{"formula": "Ca-La-Zn compound Ca2LaZn2", "sg": "Cmcm", "xc": "r²SCAN", "remark": "metallic, and in good metals electrons carry most of the heat", "B/G": 1.76, "longitudinal wave speed cL [km/s]": 3.65, "transverse acoustic velocity [km/s]": 2.08, "Debye velocity [km/s]": 2.31, "Debye temp. [K]": 225, "minimum lattice thermal conductivity κ_min [W/(m K)]": 0.47}
{"formula": "KAc2(IO6)(O2)", "sg": "P2/m", "xc": "r²SCAN", "energy separation between the two highest valence bands [eV]": 0.28}
{"formula": "cobalt indium antimonide CoInSb", "sg": "F-43m", "xc": "r²SCAN", "minimum cobalt–indium bond distance d_min [Å]": 2.67, "minimum cobalt–antimony bond distance d_min [Å]": 2.67}
{"formula": "Sc-W-Ru compound Sc4WRu5", "sg": "P4/mmm", "xc": "r²SCAN", "bulk modulus B [GPa]": 171}
{"formula": "lanthanum manganese oxide", "sg": "Pm-3m", "xc": "r2SCAN+U", "real part of the relative permittivity at 633 nm": 0.67, "imaginary relative permittivity (2nk) at 633 nm": 3.2}
{"formula": "cesium copper fluoride Cs3CuF7", "sg": "P4/mbm", "xc": "r²SCAN", "density of electronic states at εF [per eV per atom]": 0.53}
{"formula": "CsKGeSe2S", "sg": "C2/m", "xc": "r2SCAN+rVV10", "ΔE_hull [meV per atom]": 2, "atomisation energy per atom [eV per atom]": 3.45, "crystal density [g cm⁻³]": 3.71}
{"formula": "SrAs2S4", "sg": "P1", "xc": "r2SCAN+rVV10", "electron effective mass me* at 4° from a [m_0]": 0.16, "electron effective mass at 7° from the normal to the ab plane [m_0]": 1.2, "conduction-band effective mass 21° off the ac-plane normal [m_0]": 2.0}
{"formula": "WRuRhIr", "sg": "Pmmm", "xc": "r²SCAN", "orbital-resolved DOS at EF for W 5d (eV⁻¹ per W atom)": 0.29, "orbital-resolved DOS at EF for Ru 4d (eV⁻¹ per Ru atom)": 0.51, "orbital-resolved DOS at EF for Rh 4d (eV⁻¹ per Rh atom)": 0.30, "orbital-resolved DOS at EF for Ir 5d (eV⁻¹ per Ir atom)": 0.36}
{"formula": "rubidium gold bismuth antimonide Rb4Au2BiSb", "sg": "Amm2", "xc": "r2SCAN+rVV10", "minimum gold–antimony bond distance d_min [Å]": 2.65, "minimum gold–bismuth bond distance d_min [Å]": 2.74, "minimum rubidium–gold bond distance d_min [Å]": 3.57}
{"formula": "scandium nickel silicide Sc2Ni12Si7", "sg": "P-3", "xc": "r²SCAN", "per-atom electron population of the occupied Sc(3d) states": 2.0, "scandium 3d band centre (filled states only, Fermi level at zero) [eV]": -2.56, "per-atom electron population of the occupied Ni(3d) states": 8.9, "nickel 3d band centre (filled states only, Fermi level at zero) [eV]": -2.53, "per-atom electron population of the occupied Si(3p) states": 3.1, "silicon 3p band centre (filled states only, Fermi level at zero) [eV]": -4.38}
{"formula": "elpasolite K2NaLuF6", "xc": "r²SCAN", "average partial charge on potassium by Bader partitioning [e]": 0.91, "average partial charge on sodium by Bader partitioning [e]": 0.90, "average partial charge on lutetium by Bader partitioning [e]": 2.31, "average partial charge on fluorine by Bader partitioning [e]": -0.84}